Computed values

| formula | space group | system | theory | remark | result |
|---|---|---|---|---|---|
| copper | Fm-3m, cubic | stretched along [100] with all other stress components relaxed to a constant 8 GPa hydrostatic pressure, stress and strain in excess of their hydrostatic values | r2SCAN meta-GGA | not checked against measurements; approximate; only a few wavevectors were tested | Cauchy stress at the first lattice instability (elastic type) 11.0 GPa; relative elongation ΔL/L0 at the first loss of stability 8.9 % |
| tantalum mononitride | P-6m2, hexagonal | WC structure, under uniaxial tensile stress along [0001] | r2SCAN meta-GGA | not checked against measurements; approximate; only a few wavevectors were tested | ideal strength (true stress, limited by phonon instability) 88.2 GPa; relative elongation ΔL/L0 at the first loss of stability 15.2 % |
| gallium(III) arsenide | F-43m, cubic | stretched along [100] with all other stress components relaxed to a constant 8 GPa hydrostatic pressure, stress and strain in excess of their hydrostatic values | r2SCAN meta-GGA | not checked against measurements; approximate; only a few wavevectors were tested | Cauchy stress at the first lattice instability (elastic type) 24.8 GPa; relative elongation ΔL/L0 at the first loss of stability 25.0 % |
| aluminum | Fm-3m, cubic | sheared along [-1-12] on (111), cell otherwise free to relax | r2SCAN meta-GGA | not checked against measurements; approximate; only a few wavevectors were tested | ideal strength (true stress, limited by phonon instability) 6.39 GPa; shear strain (engineering) at the first loss of stability 16.9 % |